Simulation summary

Formula & Case & Functional & Bond length from Mo to the ligand's phenolic O [Å] & Bond length from Mo to the ligand's phenolic OH [Å] & Mo–O(oxido) bond length [Å] & Molybdenum–hydroxide bond length [Å] & Mo–OH2 bond length [Å] \\
\hline
aqueous [MoO$_2$(C$_6$H$_5$O$_2$)(OH)(H$_2$O)] complex & distorted octahedral, singlet, ligand bound by 1 phenolic O and 1 phenolic OH, protonated at coordinated phenolic O; ligand, in any protonation state: catecholate & B3LYP-D4/C-PCM with no outer waters & 1.963 & 2.388 & 1.706 & 1.916 & 2.397 \\